Calculated properties

bare a-HfO<sub>2</sub>, Cl atom (in Cl3Hf; bonded to Hf, and to Hf of the surface) of reacted HfCl4 (split into Cl3Hf (on Hf and O) and Cl (on Hf)), coverage 0.84 per nm²; PBEsol ΔSCF on r2SCAN+rVV10 geometries (remark: its lab check passed, but had no case like this; one small patch, and a learned potential made the glass; other products may be lower); Cl 2p3/2 core-level binding energy (CLBE, from the surface's pre-adsorption vacuum level, aligned to one measured peak): 205.02 eV